Simulation summary

Within r²SCAN, monoclinic Zr6CN3 in No. 5 is found to have a mean N–neighbor distance (6 nearest neighbors) of 2.285 Å and a mean C–neighbor distance (6 nearest neighbors) of 2.289 Å.

cubic NbFe3 in No. 221 was studied in OFR2, where its net magnetic moment μ equals 0.75 μB per atom.